Calculated properties

[HSE06+D3] Rb4Li2BiSb (Pmma, no. 51): ΔH_f = -0.50 eV per atom
[r2SCAN meta-GGA] vaterite-type YBO3 (C2/c, no. 15): calculated energy gap = 5.98 eV
[our DFT code (PBEsol)] GaN: GaN with 1 C, 1 Mg and 1 H added, and 1 Ga and 1 N removed, in charge state −1, structure b07aed: E_rel (start = 0) = -0.73 eV
[VASP (PBEsol with hybrid band edges)] SnSe with 20% SnS, doped with 10^19.5 cm⁻³ Na, grown at 700 °C with anion share 0.85 (remark: in holes, at the solubility limit): log10 of the doping limit per cubic centimeter = 20.41
[r2SCAN meta-GGA] BaSc2Cu7 (R-3m): theoretical density = 5.82 g/cm³, energy above the lowest-energy combination of other phases = 115 meV atom⁻¹, cohesive energy = 3.82 eV per atom, density of states at the Fermi level = 0.50 per eV per atom
[HSE06 hybrid DFT] Tl2SrTa2O7 (I4/mmm, no. 139): calculated minimum direct band gap = 3.69 eV
[HSE06 hybrid DFT] HoOCl (P4/nmm, no. 129) (remark: 4f levels left out): calculated energy gap = 6.55 eV
[r2SCAN+rVV10] ZrCu2P2 (P-3m1), (01-12) surface: specific surface energy = 1.12 J/m2
[G₀W₀@r2SCAN] Sr3AlP3 (Cmce, no. 64), start: r²SCAN: min. E_g^dir (G0W0, r2SCAN start) = 2.16 eV, ΔE_g (direct minus fundamental, G0W0 from r²SCAN) = 0.00 eV
[DFT (PBE)] YNb9 (P4/nmm, no. 129): total magnetic moment per atom = 0.00 μB per atom
[r2SCAN meta-GGA] CaGe (Cmcm): volume per atom = 24.6 Å³/atom
[DFT (PBEsol)] Pd5SnS (P4/mmm, no. 123): theoretical density = 10.44 g/cm³, density of states at the Fermi level = 0.69 per eV per atom
[r2SCAN meta-GGA] NaZn25S25Cl (R3, no. 146): volume per atom = 19.9 Å³/atom
[r2SCAN meta-GGA] PrNiSi (I41md, no. 109) (remark: 4f moments left out): total magnetic moment per atom = 0.00 μB per atom
[VASP (PBEsol, Makov-Payne)] F (CN = 3) next to Y in HfO2 (t = 2 nm) on a SiO2 IL (t_IL = 1.25 nm, dipole = +0.2 V): E_b = 0.518 eV, threshold drift as log₁₀(ΔV_TH/1 mV) = -0.775, log10 of the gate leakage current density in A/cm² = -3.01, base-10 logarithm of the telegraph noise in µV = 1.88
[HSE06 hybrid DFT] Hf2Hg2O (P-3m1): calculated energy gap = 0.00 eV
[DFT (PBE)] Th2Ga(112) surface (I4/mcm, no. 140): specific surface energy = 1.20 J/m2
[VASP (PBEsol)] 4H-SiC, doped with 10^17.55 cm⁻³ Al, grown at 1300 °C with anion share 0.8: decimal logarithm of the hole number density per cubic centimetre = 17.13, log10 of the solubility limit in cm⁻³ = 19.62, supersaturation in energy terms = -1.05 eV
[DD-r2SCANH with spin-orbit coupling] RbLiWO4 (I-4): offset of the lowest direct gap above the band gap computed with DD-r²SCANH = 0.00 eV
[PET-MAD, on structures that it relaxed and DFT didn't] ThRhSbN(001) surface (P4/nmm, no. 129) (remark: on the Th side of (001), nearest to N and Th): dissociative adsorption barrier of gas-phase N2 (MLIP, on MLIP-relaxed structures) = 2.27 eV, dissociation barrier of adsorbed N2 (MLIP, on MLIP-relaxed structures) = 3.40 eV, energy of the N2 dissociation transition state, optimised and evaluated with a machine-learned interatomic potential = 2.27 eV, N2 dissociation final-state energy E_FS (adjacent fragments, ML potential energies and geometries) = 1.24 eV
[HSE06 hybrid DFT] Tl2Zn3Ga4S12 (I-4): calculated minimum direct band gap = 2.32 eV
[VASP (PBEsol with hybrid band edges)] CuI-based alloy (CuBr fraction: 25%, dopant: Li, doping level: 10^18.3/cm³, growth temp.: 225 °C, anion share: 1): decimal logarithm of the hole number density per cubic centimetre = 18.73, log10(compensating charge concentration [cm^-3]) = 17.07
[r2SCAN+rVV10] AcRh3B(111) surface (Pm-3m, no. 221): specific surface energy = 1.94 J/m2
[r2SCAN+rVV10] ordered CsI0.5Cl0.5 (Fm-3m, no. 225): ΔH_f = -2.02 eV per atom